Task: estimate the PET-MAD-S 1.6 (machine-learned potential) result for In_Ti in CGaTi2 MAX phase (1 out of 16).
Answer: ΔE_sub 3.41 eV

Task: estimate the HSE06 hybrid DFT result for Ga_Si in CuSc3Si2Zn3 (space group P31m) (1 out of 6).
Answer: ΔE_sub 0.33 eV

Task: estimate the AM05 result for Sb_Se (site 2 of 2) in S3Se2Te3Zn8 (space group Pm) (1 out of 4) (remark: doubtful: it includes the strain energy of another functional's geometry).
Answer: ΔE_sub 1.94 eV

Task: estimate the MS1 result for Pb_Zr (8-fold site) in Ge3OZr5 (space group P-31m) (1 out of 30) (remark: doubtful: it includes the strain energy of another functional's geometry).
Answer: ΔE_sub 3.56 eV

Q: What does r2SCAN+rVV10 give for Cu_Ni (9-fold site) in As4Hf2Ni2Pt2Ti (space group Pm) (1 out of 6) (remark: doubtful: it includes the strain energy of another functional's geometry)?
A: The ΔE_sub is 0.84 eV.

Q: What does r2SCAN meta-GGA give for Zn_Cu (5-fold site) in Cu2LaSbSn (space group Cmme) (1 out of 12)?
A: The ΔE_sub is 0.50 eV.

Q: What does DFT (PBEsol) give for Sb_S (next to 2 Pb and 4 Sn) in PbS2Sn (space group Pmmm) (1 out of 12)?
A: The ΔE_sub is 1.54 eV.

Task: estimate the r2SCAN meta-GGA result for Si_Ge in kesterite Cu2GeS4Zn (1 out of 4).
Answer: ΔE_sub -0.90 eV

Task: estimate the PET-OMAD-S (machine-learned potential) result for Ga_Pd (11-fold site) in GePd2 (space group P31m) (1 out of 18).
Answer: ΔE_sub 0.53 eV

Task: estimate the r2SCAN meta-GGA result for Sb_Hg in F6HgRh (space group R-3) (1 out of 4) (remark: doubtful).
Answer: ΔE_sub -3.04 eV

Task: estimate the MS-B86bl result for Cu_Ir in IrPt (space group P4/nmm) (1 out of 16) (remark: doubtful: it includes the strain energy of another functional's geometry).
Answer: ΔE_sub 0.09 eV

Q: What does r2SCAN-L give for Sc_Mo in fergusonite CaMoO4 (1 out of 4) (remark: doubtful: it includes the strain energy of another functional's geometry)?
A: The ΔE_sub is 3.88 eV.

Q: What does DFT (PBEsol) give for Nb_Ni in In3Ni2 (space group P-3m1) (1 out of 12) (remark: doubtful)?
A: The ΔE_sub is 1.96 eV.

Task: estimate the r2SCAN meta-GGA result for Bi_Ge in Ge6Ru7Sc4 (space group Im-3m) (1 out of 12).
Answer: ΔE_sub 1.37 eV

Task: estimate the SevenNet-l3i5 (machine-learned potential) result for Se_O (next to 1 Mg and 3 Ti) in pseudobrookite-type MgO5Ti2 (1 out of 30).
Answer: ΔE_sub 5.65 eV

Q: What does r2SCAN+rVV10 give for N substituting for S (next to 1 Ti) in Ti2Sn3S6Se4 (space group P-1) (1 in 12) (remark: doubtful: it includes the strain energy of another functional's geometry)?
A: The ΔE_sub is 2.00 eV.